DFT results

When the etch step (*Si)3SiH + OH(g) → (*Si)3Si• + H2O(g) (OH• taking H) on H-covered Si(111) with one adatom bound to each topmost Si (simulation box with 1.15 nm² in-plane area) is calculated with r²SCAN+rVV10, the ZPE contribution to the overall reaction energy (reactants and products both separated) is 0.13 eV.
When the etch step (*N)SiF3 + HCl(g) → *NH + SiClF3(g) (HCl breaking the last Si-N back bond; once the site has reacted with 2 HF; the site also has a dative bond to *NH2) on (101̄0) face of beta-Si₃N₄ carrying 4.5 NH₂ and 4.5 NH groups per square nanometer (simulation box with 1.32 nm² in-plane area) is calculated with r²SCAN+rVV10, the ZPE contribution to the overall reaction energy (reactants and products both separated) is 0.06 eV.
When the reaction O-Sb(OEt)2* + O → O-Sb(OEt)(OCHMe)* + OH (hydrogen abstraction by a radical; following O-H* + Sb(OEt)3 → O-Sb(OEt)2* + EtOH; the grafted Sb is bonded to one O of the surface) on SiO₂(101) surface (α-cristobalite) bearing 4.9 OH/nm² as single silanols (slab model with a 1.63 nm² lateral cell) is calculated with r²SCAN+rVV10, the ΔE_ZPE of the overall reaction, from separated reactants to separated products is -0.16 eV.